Computed values

The (10-10) surface of Cs2ClI in R-3m (10.1 Å film) was studied in DFT (LDA), where its E_vac − E_CBM equals 1.92 eV.

Within DFT-HSE06, CdS(101̄0) in P6₃mc, No. 186 (slab thickness = 10.9 Å) is found to have an E_vac − E_CBM of 4.25 eV. When CdS (wurtzite, P63mc) is measured, the electron affinity is 4.73 eV.

TiGe₂O₆(001) in C2, No. 5 (slab thickness = 5.8 Å) was studied in DFT-PBEsol, where its E_vac − E_CBM equals 4.69 eV.

Within DFT-HSE06, Sr₂Ca₂Bi₂O(100) in Imm2, No. 44 (slab thickness = 9.6 Å) is found to have an E_vac − E_CBM of 2.56 eV.

Within DFT-r2SCAN, the (100) surface of SrHBr in P4/nmm (12.5 Å film) is found to have an E_vac − E_CBM of 1.12 eV.

A 2D form of PbCdTe₂ in R3m, No. 160 (3-layer stack) was studied in vdW-DF-cx (remark: doubtful), where its E_vac − E_CBM equals 4.70 eV.

A 2D form of BiSbS₃ in R3m, No. 160 (1-layer-thick film) was studied in PBE+D3 (remark: doubtful), where its E_vac − E_CBM equals 5.18 eV.

Within HSEsol, InGaPAs(112̄0) in P3m1, No. 156 (slab thickness = 8.1 Å) is found to have an E_vac − E_CBM of 3.59 eV.

Cd₂SSe(101̄0) in P6₃mc, No. 186 (slab thickness = 11.0 Å) was studied in HSE06@PBE, where its E_vac − E_CBM equals 4.55 eV.

SnSiO₄(010) in Cmmm, No. 65 (slab thickness = 16.3 Å) was studied in DFT-PBE, where its E_vac − E_CBM equals 5.76 eV.

Within DFT-PBE, a thin (001)-oriented layer of YN (~12 Å thick, outermost Y replaced by La) is found to have an E_vac − E_CBM of 1.77 eV.

Within DFT (LDA), a 2D form of 3R-MoSe₂ (2-layer stack) (remark: doubtful) is found to have an E_vac − E_CBM of 4.25 eV.

Si₂CGe(112̄0) in R3m, No. 160 (slab thickness = 3.4 Å) was studied in DFT-PBE, where its E_vac − E_CBM equals 4.18 eV.

Within DFT-PBE, CaF₂(010) in Pmc2₁, No. 26 (slab thickness = 4.2 Å) is found to have an E_vac − E_CBM of 2.60 eV.

A 2D form of GeSb₂Se₂Te₂ in R3m, No. 160 (2-layer stack) was studied in HSEsol (remark: doubtful), where its E_vac − E_CBM equals 5.80 eV.

The (110) surface of zinc-blende GaN in F-43m (9.6 Å film) was studied in DFT-PBE, where its E_vac − E_CBM equals 4.17 eV. As measured, GaN (wurtzite, P63mc) has an electron affinity of 4.2 eV.